{"compound": "monoclinic W5Mo7", "space_group": "P2/m", "method": "r²SCAN", "elastic constant (C46) [GPa]": 21.9}
{"compound": "RbWO(P2O7)", "space_group": "P21/c", "method": "r2SCAN+U", "electrons per atom (filled shells, O 2p)": 5.0, "band centre from the valence band top (filled shells, O 2p) [eV]": -4.53}
{"compound": "LiBa3Os2O9", "space_group": "P63/mmc", "method": "r²SCAN", "unscreened plasma energy of free electrons [eV]": 0.55, "least unscreened plasma energy over polarisations [eV]": 0.45, "lowest plasmon [eV]": 0.48, "width of clear window above plasmon [eV]": 0.57, "sunlight absorbed by an opaque piece [%]": 77, "daylight through a 10 nm film [%]": 70}
{"compound": "rhombohedral Sr2Cu16Zn", "space_group": "R3m", "method": "r²SCAN", "nearest neighbours (Cu–Zn) [Å]": 2.41, "nearest neighbours (Cu–Cu) [Å]": 2.45, "nearest neighbours (Sr–Cu) [Å]": 3.09}
{"compound": "tetragonal Ca2SnSb4", "space_group": "P-4m2", "method": "r2SCAN+rVV10", "energy of formation [eV/atom]": -0.58}
{"compound": "monoclinic Sr2GeS4", "space_group": "P21/m", "method": "r2SCAN+rVV10", "mean Bader basin volume (Sr) [Å³]": 19.0, "mean Bader basin volume (Ge) [Å³]": 12.1, "mean Bader basin volume (S) [Å³]": 31.0}
{"compound": "monoclinic Cs2IrO2F4", "space_group": "C2/m", "method": "r²SCAN", "mean Bader basin volume (Cs) [Å³]": 33.1, "mean Bader basin volume (Ir) [Å³]": 10.8, "mean Bader basin volume (O) [Å³]": 16.2, "mean Bader basin volume (F) [Å³]": 14.9}
{"compound": "La3Se4", "space_group": "I-43d", "method": "r2SCAN+rVV10", "bulk modulus [GPa]": 72}
{"compound": "C15 YFe2", "space_group": "Fd-3m", "method": "r²SCAN", "plasma frequency [eV]": 3.37, "rms Fermi velocity [×10⁵ m/s]": 2.46, "resistivity times mean free path [×10⁻¹⁶ Ω m²]": 13.7, "spin polarisation of current [%]": 28}
{"compound": "FeCoAl2", "space_group": "Pmma", "method": "r²SCAN", "largest spin moment within a sphere [μB]": 1.92}
{"compound": "tetragonal La2NbIr4Si3", "space_group": "P-4m2", "method": "r²SCAN", "resistivity times mean free path along worst axis [×10⁻¹⁶ Ω m²]": 54.1, "spin polarisation of current [%]": -7}
{"compound": "trigonal RbLiNpBr6", "space_group": "P-31c", "method": "r2SCAN+rVV10", "calculated least direct gap [eV]": 1.78, "calculated band gap with spin-orbit coupling [eV]": 1.56}
{"compound": "CaSn3O(PO4)3", "space_group": "P21/m", "method": "HSE06", "calculated band gap [eV]": 0.00}
{"compound": "tetragonal ZrAg4Zn5", "space_group": "P4/mmm", "method": "r²SCAN", "mean Bader charge (Zr) [e]": 1.03, "mean Bader charge (Ag) [e]": -0.31, "mean Bader charge (Zn) [e]": 0.04}
{"compound": "monoclinic Ba2SrF8", "space_group": "C2/m", "method": "r²SCAN", "elastic constant (C46) [GPa]": -11.2}
{"compound": "Y4Pd2InGe4", "space_group": "C2/m", "method": "r²SCAN", "colour CIELAB (L*)": 77, "colour CIELAB (a*)": 0.00, "colour CIELAB (b*)": 3, "colour CIELAB (C*)": 3}
{"compound": "orthorhombic NaGaTeS", "space_group": "I212121", "method": "r2SCAN+rVV10", "nearest neighbours (Ga–S) [Å]": 2.29, "nearest neighbours (Ga–Te) [Å]": 2.60, "nearest neighbours (Na–S) [Å]": 2.79}
{"compound": "trigonal Ba2SrAs2", "space_group": "P-3m1", "method": "r2SCAN+rVV10", "electron mass (in the ab plane) [m_e]": 0.39, "electron mass (along c) [m_e]": 0.49}
{"compound": "rhombohedral LiTl4Pa3Se8", "space_group": "R-3m", "method": "r2SCAN+rVV10", "net moment [μB/atom]": 0.00}
{"compound": "tetragonal Sc2VGaC", "space_group": "P4/mmm", "method": "r²SCAN", "states at the Fermi level per eV per atom of its element (Sc 3d)": 0.32, "states at the Fermi level per eV per atom of its element (V 3d)": 0.63, "states at the Fermi level per eV per atom of its element (Ga 4s)": 0.007, "states at the Fermi level per eV per atom of its element (Ga 4p)": 0.063, "states at the Fermi level per eV per atom of its element (C 2p)": 0.027}
{"compound": "orthorhombic CsNaPdBi2", "space_group": "Cmcm", "method": "r2SCAN+rVV10", "nearest neighbours (Pd–Bi) [Å]": 2.75, "nearest neighbours (Na–Pd) [Å]": 2.96, "nearest neighbours (Cs–Bi) [Å]": 3.90}
{"compound": "monoclinic Cu(OH)F", "space_group": "P21/c", "method": "r2SCAN+U+rVV10", "mean spins with what they induce (Cu) [μB]": 1}
{"compound": "orthorhombic Hf6FePt2", "space_group": "Amm2", "method": "r²SCAN", "volume [Å³/atom]": 19.0}
{"compound": "triclinic C28H22CuN4O6", "space_group": "P-1", "method": "r2SCAN+rVV10", "other spins edge below the valence band top [eV]": 0.16, "other spins edge above the conduction band bottom [eV]": 0.01}
{"compound": "rhombohedral CaNi12P6", "space_group": "R-3m", "method": "r²SCAN", "absorption of a small sphere in water (400 to 700 nm) [μm²/μm³]": 18, "absorption of a small sphere in water (700 to 1350 nm) [μm²/μm³]": 6.1}
{"compound": "tetragonal C17H16N2", "space_group": "I41", "method": "r2SCAN+rVV10", "electrons per atom (filled shells, C 2p)": 2.9, "band centre from the valence band top (filled shells, C 2p) [eV]": -4.20, "electrons per atom (filled shells, H 1s)": 0.7, "band centre from the valence band top (filled shells, H 1s) [eV]": -4.82, "electrons per atom (filled shells, N 2p)": 3.6, "band centre from the valence band top (filled shells, N 2p) [eV]": -2.66}
{"compound": "monoclinic CaAg2TiF8", "space_group": "P2/m", "method": "r²SCAN", "r2SCAN gap without the coupling [eV]": 1.90}
{"compound": "triclinic C15H13ClO5", "space_group": "P-1", "method": "r2SCAN+rVV10 shifted to the HSE06 gap", "refractive index at long wavelengths": 1.81, "electronic permittivity": 3.27, "refractive index at 589 nm": 1.90, "birefringence at long wavelengths": 0.463, "birefringence at 589 nm": 0.610, "Abbe number": 9.9}
{"compound": "monoclinic Ca2UO5", "space_group": "P21/c", "method": "HSE06", "calculated band gap [eV]": 4.05}
{"compound": "CaAg4Al8Si", "space_group": "P4mm", "method": "r²SCAN", "bulk modulus [GPa]": 86}
{"compound": "C13H17ClN4O4", "space_group": "P21", "method": "r2SCAN+rVV10", "electrons per atom (filled shells, N 2p)": 3.3, "band centre from the valence band top (filled shells, N 2p) [eV]": -4.92, "electrons per atom (filled shells, Cl 3p)": 5.2, "band centre from the valence band top (filled shells, Cl 3p) [eV]": -2.35}
{"compound": "tetragonal NaBeVO4", "space_group": "I-4", "method": "r²SCAN", "field gradient Vzz (O) [×10²¹ V/m²]": 2.81, "field gradient's asymmetry (O)": 0.26, "quadrupole coupling size (O) [MHz]": 1.74, "highest NQR line (O) [MHz]": 0.514}